Simulation summary

reaction Ru(dmbd)(CO)3* → Ru(CO)3* + dmbd* on Ru(0001) precovered with 0.6 dmbd per nm², 1.59 nm² cell, dmbd: 2,3-dimethylbutadiene | harmonic transition-state theory on r²SCAN+rVV10//rev-vdW-DF2 (remark: the same calculation in rev-vdW-DF2 missed its lab check on clean surfaces' barriers; DFT didn't follow the whole path; may be too fast, as any rise to the separated fragments isn't counted) | log10 γ (reaction probability per gas-phase collision with the surface, no blocking by the layer, 300 °C) 0.0
reaction Ru(acac)2(CO)2* → Ru(acac)2(CO)* + CO* on Al-terminated RuAl(100) precovered with 1.9 acac per nm², 1.61 nm² cell, acac: acetylacetonate | harmonic transition-state theory on r²SCAN+rVV10//rev-vdW-DF2 (remark: the same calculation in rev-vdW-DF2 missed its lab check on clean surfaces' barriers; the barrier may be too high, as the path starts above the reactants' lowest state; the saddle has no imaginary mode on a rigid slab; any barrier to entering the layer is left out; may be too fast, as any rise to the separated fragments isn't counted) | log10 γ (reaction probability per gas-phase collision with the surface, no blocking by the layer, 300 °C) 0.0
reaction Cu(dmap)2* → Cu(CH3N(CH3)CH2CH(CH2)O)(dmap)* + H* on Al-terminated θ-CuAl2(001) precovered with 21.9 Cu per nm², 1.83 nm² cell, dmap: 1-dimethylamino-2-propoxide | harmonic transition-state theory on RPBE//rev-vdW-DF2 (remark: the layer has a lower arrangement that the search missed; the barrier may be far too high, as the path may not begin at the reactant's lowest pose; the surface itself rearranges; the layer rearranges into a lower form than its reference; the layer is metastable; may be too fast, as any rise to the separated fragments isn't counted) | base-10 logarithm of the reactive sticking coefficient at 300 °C -6.1
reaction cyclo[C(CCH)CHCHCHCHCH]* → cyclo[C(CCH)CCHCHCHCH]* + H* on Mo(110) precovered with 10.7 O per nm², slab cell with a surface area of 1.12 nm² | harmonic transition-state theory on RPBE//rev-vdW-DF2 (remark: the layer has a lower arrangement that the search missed; the layer rearranges into a higher form than its reference, and a lower one may exist; any barrier to entering the layer is left out) | log10 γ (reaction probability per gas-phase collision with the surface, no blocking by the layer, 300 °C) -0.6
bond scission of adsorbed AlH2Cl that gives AlH2* and Cl* on iridium (111) | harmonic transition-state theory on optB88-vdW//rev-vdW-DF2 (remark: the same calculation in rev-vdW-DF2 missed its lab check on barriers; the barrier may be far too high, as the path may not begin at the reactant's lowest pose) | base-10 logarithm of the reactive sticking coefficient at 300 °C 0.0
reaction Rh(acac)(cod)* → Rh(cyclo[CH2CH2CHCHCH2CHCHCH])(acac)* + H* on Rh(111) precovered with 10.2 Si per nm², 1.57 nm² cell, acac: acetylacetonate, cod: 1,5-cyclooctadiene | harmonic transition-state theory on r²SCAN+rVV10//rev-vdW-DF2 (remark: the same calculation in rev-vdW-DF2 missed its lab check on clean surfaces' barriers; the barrier may be far too high, as the path may not begin at the reactant's lowest pose; the surface itself rearranges; only an estimate, as no saddle converged; the slab's lower magnetic state isn't used; may be too fast, as any rise to the separated fragments isn't counted) | base-10 logarithm of the reactive sticking coefficient at 300 °C 0.0
reaction AlH3(N(CH3)3)* → AlH3* + N(CH3)3* on Al/Ni-terminated NiAl(110) precovered with 6.4 Cl per nm², slab cell with a surface area of 0.94 nm² | harmonic transition-state theory on RPBE//rev-vdW-DF2 (remark: the search may have missed a lower arrangement of the layer; only an estimate, as no saddle converged; may be too fast, as any rise to the separated fragments isn't counted) | log10 γ (reaction probability per gas-phase collision with the surface, no blocking by the layer, 300 °C) -1.6
MoCl5(a) → MoCl4(a) + Cl(a) on Si-terminated t-MoSi2(112) predosed to a coverage of 19.4 Mo atoms/nm², slab cell with a surface area of 1.24 nm² | harmonic transition-state theory on rev-vdW-DF2 (remark: this method missed its lab check on clean surfaces' barriers; the saddle has no imaginary mode on a rigid slab; may be too fast, as any rise to the separated fragments isn't counted; further bonds break past the saddle) | base-10 logarithm of the reactive sticking coefficient at 300 °C 0.0
reaction Co(iPr-amd)2* → Co(iPr-amd)* + iPr-amd* on Al/Co-terminated CoAl(110), iPr-amd: N,N'-diisopropylacetamidinate | harmonic transition-state theory on RPBE//rev-vdW-DF2 (remark: the saddle has no imaginary mode on a rigid slab; the program warned about an electronic state; may be bound too weakly, as this method favours another spin; DFT didn't follow the whole path) | base-10 logarithm of the reactive sticking coefficient at 300 °C -29.5
the reaction RhCl3* → RhCl2* + Cl* on Si-terminated MnP-type RhSi(011) (axes b < a < c) precovered with 3.8 N(CH3)2 per nm², 1.58 nm² cell | harmonic transition-state theory on rev-vdW-DF2 (remark: this method missed its lab check on clean surfaces' barriers; the layer rearranges into a higher form than its reference, and a lower one may exist; may be too fast, as any rise to the separated fragments isn't counted) | log10 γ (reaction probability per gas-phase collision with the surface, no blocking by the layer, 300 °C) 0.0
reaction TiBr4* → TiBr3* + Br* on Si-terminated C54-TiSi2(111) precovered with 8.8 Br per nm², slab cell with a surface area of 1.36 nm² | harmonic transition-state theory on optB88-vdW//rev-vdW-DF2 (remark: the same calculation in rev-vdW-DF2 missed its lab check on clean surfaces' barriers; the layer has a lower arrangement that the search missed; the barrier may be too high, as the path starts above the reactants' lowest state; the surface itself rearranges; the layer rearranges into a higher form than its reference, and a lower one may exist; the search may have missed a lower arrangement of the layer; may include a further rebuilding of the surface; the layer is metastable; DFT didn't follow the whole path; may be too fast, as any rise to the separated fragments isn't counted) | log10 γ (reaction probability per gas-phase collision with the surface, no blocking by the layer, 300 °C) -24.2
the reaction SiH3N(CH3)2* → SiH2N(CH3)2* + H* on Ni/Si-terminated NiSi(111) precovered with 2.6 Si per nm², 1.16 nm² cell | harmonic transition-state theory on RPBE//rev-vdW-DF2 (remark: the saddle is mainly another motion than the bond's breaking; may be too fast, as any rise to the separated fragments isn't counted) | base-10 logarithm of the reactive sticking coefficient at 300 °C -11.5
MoCl5* → MoCl4* + Cl* on I-precovered, Si-terminated Mo3Si(110) (5.2 I/nm²), slab cell with a surface area of 1.35 nm² | harmonic transition-state theory on optB88-vdW//rev-vdW-DF2 (remark: the same calculation in rev-vdW-DF2 missed its lab check on clean surfaces' barriers; any barrier to entering the layer is left out; may be too fast, as any rise to the separated fragments isn't counted) | log10 γ (reaction probability per gas-phase collision with the surface, no blocking by the layer, 300 °C) 0.0